Simulation summary

crystal & symmetry & case & theory & result \\
\hline
Fe3Zn & Fm-3m & - & r2SCAN & density 7.96 g/cm³; energy above competing phases 55 meV/atom; cohesive energy 3.82 eV/atom; states at Fermi level 0.37 per eV per atom \\
HfO₉RbY₃Zr & P2₁/m & - & PBEsol & magnetic moment 0.00 μB per atom \\
ordered Mg₀.₇₅Zn₀.₂₅S & Pmn2₁ & - & r2SCAN & electrons' distance to the next band at their edge 1.01 eV; holes' least distance to the next band, among the states near their edge 0.00 eV; hole mass in the lightest direction 0.88 mₑ; hole mass in the heaviest direction 2.55 mₑ; distance from the holes' edge to the other spin's 0.00 eV; holes' distance to the next band at their edge 0.05 eV \\
Co₁₆Ir₃ & P3̄m1 & - & r2SCAN & shear modulus 112 GPa; Young's modulus 290 GPa \\
C₄Hf₉N₆ & P1̄ & - & r2SCAN & density 12.17 g/cm³; energy above competing phases 24 meV/atom; cohesive energy 7.71 eV/atom; states at Fermi level 0.13 per eV per atom \\
B₃Hf₂Pb & P3̄m1 & - & r2SCAN & volume 14.1 Å³ per atom \\
Li₃Nb₂O₆W & P1̄ & - & r2SCAN & density 7.12 g/cm³; energy above competing phases 89 meV/atom; cohesive energy 5.94 eV/atom \\
Cu₃O₆Y & I4₁/a & - & HSEsol & volume 10.9 Å³ per atom \\
ordered ZnSn₀.₅Ge₀.₅N₂ & Pmn2₁ & - & r²SCAN+rVV10 & formation energy -0.26 eV per atom \\
Al₈Ni₆Pt₄TiZn & I4/mmm & - & r2SCAN & formation energy -0.77 eV per atom \\
Ag₃MgNa₂Te₄ & P3̄m1 & - & r2SCAN & bulk modulus 30 GPa \\
Al₂AsScTe₃ (112̄2) surface & P3m1 & - & r²SCAN+rVV10 & surface energy 0.69 J/m² \\
CsSb₄TeTi₃ & P6/mmm & - & r²SCAN+rVV10 & bulk modulus 32 GPa \\
AcCuO₃ & Pm3̄m & - & r²SCAN+U & bulk modulus 168 GPa \\
Cu₃Ga₄Ge₂Ni₈Sn₂ (0001) surface & R3̄m & - & r2SCAN & adsorption energy of H by r2SCAN -0.03 eV; adsorption energy of CH3 by r2SCAN 0.34 eV; adsorption energy of H less that of CH3 by r2SCAN -0.37 eV \\
NiGe2 & Cmce & - & r2SCAN & formation energy -0.09 eV per atom \\
Cu₂La₂O₆Sr & I4/mmm & - & r2SCAN & magnetic moment 0.00 μB per atom \\
GaPt₃Si₅ & Pmn2₁ & dilute Al dopant & r2SCAN & heat of solution of Al on Si's site -0.14 eV; heat of solution of Al on Si's site at saturation 0.97 eV; change of volume by one atom of Al on Si's site 2.7 Å³ \\
As₂Ba₄Te (110) surface & I4̄2d & - & r²SCAN+rVV10 & surface energy 0.71 J/m² \\
ordered MgSn₀.₅Ge₂.₅Se₆ & P312 & - & the study of doping limits (r²SCAN+rVV10, against HSE06's band edges) & n-type doping limit below the conduction-band bottom -0.35 eV \\
TiCoRu2Al2 & P3m1 & - & r2SCAN & density 7.67 g/cm³; energy above competing phases 7 meV/atom; cohesive energy 5.60 eV/atom; states at Fermi level 0.36 per eV per atom \\
Cl₁₆Li₃₁MnO₈ & P4mm & - & HSE06 & calculated band gap 1.53 eV \\
Co₃NPt & Pm3̄m & - & r2SCAN & shear modulus 98 GPa; Young's modulus 257 GPa \\
Mo₃PbS₆ & P6̄m2 & - & r²SCAN+rVV10 & magnetic moment 0.00 μB per atom \\